First-principles data

* rutile (TiO2), +2% uniaxial strain parallel to [100]: DFT (PBEsol) strain energy Es 1.645 meV/atom, uniaxial stress σ (positive in tension) 2.796 GPa
* LaKSi4 (Pmmm, No. 47), under biaxial strain of +3% in the (100) plane, other dimensions fixed: MACE-MPA-0 (machine-learned potential) strain energy Es 12.14 meV/atom, average in-plane stress (σxx + σyy)/2 (tensile > 0) 2.490 GPa
* B3 AlP, under biaxial strain of +2.25% in the (001) plane, other dimensions fixed: GFN1-xTB (tight binding) strain energy Es 9.745 meV/atom, average in-plane stress (σxx + σyy)/2 (tensile > 0) 3.095 GPa
* Cu3NiPt2 (Cm, No. 8), under biaxial strain of -3% in the (001) plane, other dimensions fixed: EAM (force field) strain energy Es 30.23 meV/atom, average in-plane stress (σxx + σyy)/2 (tensile > 0) -14.70 GPa
* ordered W0.5Mo0.5N (Imm2, No. 44), +1% uniaxial strain parallel to [100]: PET-OMAD-S (machine-learned potential) strain energy Es 1.070 meV/atom, uniaxial stress σ (positive in tension) 3.405 GPa
* ilmenite-type NbLiO3 (R-3, No. 148), -2.4% isotropic strain within the (0001) plane: DFT (PBE) strain energy Es 12.87 meV/atom, average in-plane stress (σxx + σyy)/2 (tensile > 0) -7.274 GPa
* ordered Ga0.125Al0.875P (R3m, No. 160), -1% isotropic strain within the (11-20) plane: PET-MAD-S 1.6+D3(BJ) (machine-learned potential) strain energy Es 2.187 meV/atom, average in-plane stress (σxx + σyy)/2 (tensile > 0) -1.777 GPa
* Hf2SiN4 (Fd-3m, No. 227), under biaxial strain of +3% in the (111) plane, other dimensions fixed: PET-MAD-S 1.6 (machine-learned potential) strain energy Es 38.12 meV/atom, average in-plane stress (σxx + σyy)/2 (tensile > 0) 16.86 GPa